Simulation summary

gas-phase ion-pair formation e⁻ + TaCl4(dmp) → TaCl4⁻ + dmp⁺ (rearranged) + e⁻, dmp: 3-dimethylaminopropyl / r²SCAN-D4//ωB97X-D3(BJ) (remark: not checked against measurements; a ground state's spin is unsure) / thermodynamic energy threshold E_thr at 0 K 6.45 eV
the gas-phase ion-pair formation e⁻ + Rh(CO) → Rh⁻ + CO⁺ + e⁻ / ωB97M-V//ωB97X-D3(BJ) (remark: not checked against measurements; unsure, as CCSD(T) disagrees; an atom's spin-orbit lowering may be too small) / thermodynamic energy threshold E_thr at 0 K 15.36 eV
gas-phase dissociative ionization e⁻ + Ru(allyl)Br(CO)2 → RuBr(CO)2⁺ + allyl + 2 e⁻ / ωB97M-V//ωB97X-D3(BJ) (remark: not checked against measurements) / thermodynamic energy threshold E_thr at 0 K 10.90 eV
the gas-phase ion-pair formation e⁻ + Sn(vinyl) → Sn⁺ + C2H3⁻ + e⁻ / PBE0-D3(BJ)//ωB97X-D3(BJ) (remark: not checked against measurements) / thermodynamic energy threshold E_thr at 0 K 9.24 eV
formation of the ion–neutral complex GeH2⁺ from GeH2I by electron impact in the gas phase (other products: I + 2e⁻) / CCSD(T)//ωB97X-D3(BJ) (remark: not checked against measurements) / thermodynamic energy threshold E_thr at 0 K 10.64 eV
gas-phase dissociative ionization e⁻ + RuMeF3 → RuF3⁺ + CH3 + 2 e⁻ / ωB97M-V//ωB97X-D3(BJ) (remark: not checked against measurements; a ground state's spin is unsure) / thermodynamic energy threshold E_thr at 0 K 12.74 eV
gas-phase dissociative electron attachment e⁻ + RuCpCl(CO)2 → RuCp(CO)2 + Cl⁻ / ωB97M-V//ωB97X-D3(BJ) (remark: not checked against measurements) / thermodynamic energy threshold E_thr at 0 K -0.21 eV
gas-phase ion-pair formation e⁻ + LaCl3(SMe2) → LaCl2(SMe2)⁺ + Cl⁻ + e⁻ / B2GP-PLYP-D3(BJ)//ωB97X-D3(BJ) (remark: not checked against measurements) / thermodynamic energy threshold E_thr at 0 K 7.15 eV
H⁻ + SnH(NH2)⁺ ion-pair channel of gas-phase SnH2(NH2) under electron impact / B2GP-PLYP-D3(BJ)//ωB97X-D3(BJ) (remark: not checked against measurements) / thermodynamic energy threshold E_thr at 0 K 9.35 eV
gas-phase dissociative ionization e⁻ + TiMeCl → TiCl⁺ + CH3 + 2 e⁻ / CCSD(T)//ωB97X-D3(BJ) (remark: not checked against measurements) / thermodynamic energy threshold E_thr at 0 K 9.84 eV
gas-phase dissociative ionization e⁻ + GeCl(NMe2)2 → GeCl(NMe2) + NMe2⁺ + 2 e⁻ / B2GP-PLYP-D3(BJ)//ωB97X-D3(BJ) (remark: not checked against measurements; a ground state's spin is unsure; the ion is taken intact, though it has a lower isomer) / thermodynamic energy threshold E_thr at 0 K 9.76 eV
gas-phase electron–CF2CFCF2 collision process yielding the CF2CFCF⁺ fragment ion, a neutral F atom and 2 free electrons, parent molecule: pentafluoroallyl radical / B2GP-PLYP-D3(BJ)//ωB97X-D3(BJ) (remark: not checked against measurements) / thermodynamic energy threshold E_thr at 0 K 13.26 eV
gas-phase dissociative electron attachment e⁻ + Ti(MeCp)Br3 → TiBr3⁻ + MeCp / ωB97M-V//ωB97X-D3(BJ) (remark: not checked against measurements; far from the other functionals) / thermodynamic energy threshold E_thr at 0 K 0.58 eV
the gas-phase dissociative ionization e⁻ + GaMe(iPr) → GaMe⁺ + iPr + 2 e⁻ / B2GP-PLYP-D3(BJ)//ωB97X-D3(BJ) (remark: not checked against measurements) / thermodynamic energy threshold E_thr at 0 K 8.80 eV
gas-phase ion-pair formation e⁻ + CF3CH=CHF → CF3CCHF⁺ (rearranged) + H⁻ + e⁻, parent molecule: (E)-1,3,3,3-tetrafluoropropene / ωB97M-V//ωB97X-D3(BJ) (remark: not checked against measurements) / thermodynamic energy threshold E_thr at 0 K 11.90 eV
reaction HfF3(g) + e⁻ → HfF2⁻(g) + F(g) / PBE0-D3(BJ)//ωB97X-D3(BJ) (remark: not checked against measurements) / thermodynamic energy threshold E_thr at 0 K 5.84 eV
gas-phase ion-pair formation e⁻ + NHSiMe3 → SiMe3⁺ + NH⁻ + e⁻, parent molecule: trimethylsilylaminyl radical / PBE0-D3(BJ)//ωB97X-D3(BJ) (remark: not checked against measurements) / thermodynamic energy threshold E_thr at 0 K 9.83 eV
ionizing collision of an electron with a free GeCl2 molecule producing GeCl + Cl⁺ + 2e / ωB97M-V//ωB97X-D3(BJ) (remark: not checked against measurements) / thermodynamic energy threshold E_thr at 0 K 17.05 eV
the gas-phase dissociative ionization e⁻ + TiCl3(NEt2) → TiCl2(NEt2)⁺ (rearranged) + Cl + 2 e⁻ / B2GP-PLYP-D3(BJ)//ωB97X-D3(BJ) (remark: not checked against measurements) / thermodynamic energy threshold E_thr at 0 K 11.39 eV
gas-phase dissociative electron attachment e⁻ + HfMe(NMe2)2 → Hf(NMe2)2 + CH3⁻ / r²SCAN-D4//ωB97X-D3(BJ) (remark: not checked against measurements) / thermodynamic energy threshold E_thr at 0 K 3.31 eV
reaction NiCl(OH)(g) + e⁻ → NiCl⁻(g) + OH(g) / CCSD(T)//ωB97X-D3(BJ) (remark: not checked against measurements; a ground state's spin is unsure) / thermodynamic energy threshold E_thr at 0 K 2.54 eV
the gas-phase ion-pair formation e⁻ + SnMe3(OSiH3) → SnMe3⁺ + SiH3O⁻ + e⁻ / ωB97M-V//ωB97X-D3(BJ) (remark: not checked against measurements) / thermodynamic energy threshold E_thr at 0 K 7.50 eV
gas-phase dissociative ionization e⁻ + InMe(acac) → In(acac) + CH3⁺ + 2 e⁻, acac: acetylacetonato / PBE0-D3(BJ)//ωB97X-D3(BJ) (remark: not checked against measurements) / thermodynamic energy threshold E_thr at 0 K 10.73 eV
gas-phase dissociative ionization e⁻ + Zn(EtCp)2 → Zn(EtCp)⁺ + EtCp + 2 e⁻ / r²SCAN-D4//ωB97X-D3(BJ) (remark: not checked against measurements) / thermodynamic energy threshold E_thr at 0 K 9.91 eV